Computed values

crystal & system & theory & remark & result \\
\hline
N_O in amorphous In-Ga-Zn-O (In:Ga:Zn = 3:1:1) & at an O site originally bonded to Ga at 1.86 Å, Zn at 2.06 Å, In at 2.34 Å, In at 2.48 Å & HSE06 (relaxed in HSE06) & a learned potential made the glass; not checked against measurements, and a related check on crystals missed; one site in one model & effective correlation energy U -0.52 eV \\
interstitial C near the interface of SiO2 on 4H-SiC(11-20) & 4.7 Å into the amorphous SiO2 from interface 1, bonded to 2 O + 1 Si at charge +2, bonded to 1 O + 2 Si at charge -2 & HSE & one site in one model; includes a wider rearrangement of the stack; the defect moves or rebonds away from this site; not converged with the cell's size; this method missed its lab check & effective correlation energy U (charge +1) -1.73 eV; effective correlation energy U (charge 0) 1.93 eV \\
an interstitial O2 molecule in amorphous Ga-Zn oxide (Ga:Zn = 5:1) & at a site beside a void where it rests at charge 0 as a triplet O2 molecule, with O bonded to no metal, and O bonded to no metal & r²SCAN & a learned potential made the glass; not checked against measurements, and a related check on crystals missed; one site in one model & effective correlation energy U 0.46 eV \\
interstitial O in amorphous InGaZnO4 & at a site where it rests at charge 0 as a peroxide ion, with O bonded to In at 2.22 Å, and O bonded to Ga at 1.92 Å, Ga at 2.08 Å, In at 2.39 Å & DD-PBE0 & a learned potential made the glass; not checked against measurements, and a related check on crystals missed; a single hole may be bound too weakly; one site in one model; includes a lasting rearrangement of the glass & effective correlation energy U -0.25 eV \\